Computed values

r²SCAN gives a Ga atom (neighbours O at 1.84, 1.86 and 1.91 Å; nearest metal Zn at 2.70 Å; 1.58 Å from the defect) with the most spin in its sphere at an O vacancy (charge +1; the missing O was bonded to 2 Ga and 3 Zn; nearest metals Ga at 1.6 Å, Zn at 2.3 Å, Zn at 2.4 Å, Ga at 2.4 Å and Zn at 2.4 Å) in amorphous InGaZnO4 of low density (5.53 g/cm³) (remark: a learned potential made the glass; this form is never the stable one in HSE06) a net s spin on the atom (in its PAW sphere) of 0.083 electrons, a net p spin on the atom (in its PAW sphere) of 0.079 electrons and a net d spin on the atom (in its PAW sphere) of 0.015 electrons.